First-principles data

DFT-r2SCAN gives a W atom (bonded to 13 W at 2.65 to 3.29 Å and 1 Hf at 3.47 Å; 1.4 Å into the electrode from the electrode's outer plane that the polarization points towards) in a stack of orthorhombic-phase Hf0.5Zr0.5O2 layer contacted on both sides by tungsten (001) (remark: one small model of the interface) a Bader charge of W (ground state) of 0.04 e.
DFT-r2SCAN predicts that amorphous W2N with one added W atom (initial guess: largest voids, structure relaxed, mean across sites) (remark: a learned potential made the glass) has a Bader charge of W (at the easiest hop's saddle) of 1.29 e, a Bader volume of W (at the easiest hop's saddle) of 14.1 Å³, a magnetic moment of W (at the easiest hop's saddle) of 0.0 μB and a distance from W to its nearest atom (at the easiest hop's saddle) of 1.98 Å.